Simulation summary

DFT (PBEsol) predicts that KBiSn$_{2}$O$_{6}$ (space group P4/mmm) (remark: doubtful) has a hole mass (harmonic mean over directions) of 1.585 m_e.

r²SCAN+SOC predicts that Ge$_{2}$SnSiN$_{4}$ (space group I$\bar{4}$) (remark: doubtful) has a density of states within about 0.2 eV of the Fermi level of 0.136 states/eV per atom.